{"formula": "orthorhombic GeS", "sg": "Pmma, orthorhombic", "xc": "mBEEF", "reflectance at 589 nm [%]": 15.43, "refractive index at 589 nm": 2.235, "extinction coefficient at 589 nm": 0.327, "refractive index at 193 nm": 2.230, "extinction coefficient at 193 nm": 2.332, "observed": "GeS (Pnma): refractive index = 3.267 (at 589 nm)"}
{"formula": "tetragonal Ir3MnLa2P4", "sg": "P-4m2, tetragonal", "xc": "SevenNet-0 (machine-learned potential)", "volume [Å³ per atom]": 17.3}